Computed values

## the reaction CHCHCCH2O* + O* → CHCHCCHO* + OH* on Ru(10-15)
harmonic transition-state theory on r2SCAN+rVV10//rev-vdW-DF2 results
remark: the same calculation in rev-vdW-DF2 missed its lab check on barriers
log10 of the forward rate constant in site⁻¹ s⁻¹ at 200 °C and unit coverages: -3.9
log10 of the forward rate constant in site⁻¹ s⁻¹ at 300 °C and unit coverages: -0.8
log10 of the forward rate constant in site⁻¹ s⁻¹ at 400 °C and unit coverages: 1.3
log10 of the reverse rate coefficient in s⁻¹ per surface site at 300 °C, for unit coverages of the reacting species: -2.3

## elementary step C2H2_ad → 2 CH_ad on Rh(111) with a B precoverage of 23.8 × 10¹⁴ atoms/cm², in-plane cell area 1.01 nm²
harmonic transition-state theory on RPBE//rev-vdW-DF2 results
remark: the surface itself rearranges; the layer rearranges into a lower form than its reference; the layer has a lower arrangement that the search missed; counts from the reactant's rearranged layer; the top may be too high, as its layer is in a higher form than the reactant's
log10(kf/s⁻¹) at 200 °C: -1.0
log10(kf/s⁻¹) at 300 °C: 1.4
log10(kf/s⁻¹) at 400 °C: 3.1
log10 of the reverse rate coefficient in s⁻¹ per surface site at 300 °C, for unit coverages of the reacting species: 0.1

## the reaction CNH2* → CNH* + H* on Mo(111)
harmonic transition-state theory on RPBE//rev-vdW-DF2 results
log10(kf/s⁻¹) at 200 °C: 5.3
log10(kf/s⁻¹) at 300 °C: 6.7
log10(kf/s⁻¹) at 400 °C: 7.8
log10 of the reverse rate coefficient in s⁻¹ per surface site at 300 °C, for unit coverages of the reacting species: 2.0

## splitting of the NO adsorbate into nitrogen and oxygen adatoms on the silicon-terminated (011) face of IrSi (unit-cell edges b < a < c)
harmonic transition-state theory on r2SCAN+rVV10//rev-vdW-DF2 results
remark: the same calculation in rev-vdW-DF2 missed its lab check on barriers
log10(kf/s⁻¹) at 200 °C: 10.2
log10(kf/s⁻¹) at 300 °C: 10.7
log10(kf/s⁻¹) at 400 °C: 11.1
log10 of the reverse rate coefficient in s⁻¹ per surface site at 300 °C, for unit coverages of the reacting species: 1.0

## CCHCHCHCC* dissociation into CCHCHCHC* and C* on Ir(111)
harmonic transition-state theory on RPBE//rev-vdW-DF2 results
log10(kf/s⁻¹) at 200 °C: 2.5
log10(kf/s⁻¹) at 300 °C: 4.4
log10(kf/s⁻¹) at 400 °C: 5.7
log10 of the reverse rate coefficient in s⁻¹ per surface site at 300 °C, for unit coverages of the reacting species: 1.8

## SiH2CH3* → CH3* + SiH2* on Si-terminated Mo5Si3(110)
harmonic transition-state theory on r2SCAN+rVV10//rev-vdW-DF2 results
remark: the same calculation in rev-vdW-DF2 missed its lab check on barriers
log10(kf/s⁻¹) at 200 °C: -6.9
log10(kf/s⁻¹) at 300 °C: -3.5
log10(kf/s⁻¹) at 400 °C: -1.2
log10 of the reverse rate coefficient in s⁻¹ per surface site at 300 °C, for unit coverages of the reacting species: 1.0

## surface step SiHOC(CH3)(CHC(CH3)(O))* → SiOC(CH3)(CHC(CH3)(O))* + H* on the Co(0001) surface
harmonic transition-state theory on RPBE//rev-vdW-DF2 results
log10(kf/s⁻¹) at 200 °C: 7.1
log10(kf/s⁻¹) at 300 °C: 8.2
log10(kf/s⁻¹) at 400 °C: 8.9
log10 of the reverse rate coefficient in s⁻¹ per surface site at 300 °C, for unit coverages of the reacting species: 6.0

## reaction Ti(N(CH3)2)Cl2* → Ti(N(CH3)2)Cl* + Cl* on Al-terminated Al3Ti(110)
harmonic transition-state theory on optB88-vdW//rev-vdW-DF2 results
remark: the same calculation in rev-vdW-DF2 missed its lab check on barriers
log10(kf/s⁻¹) at 200 °C: 7.7
log10(kf/s⁻¹) at 300 °C: 8.6
log10(kf/s⁻¹) at 400 °C: 9.1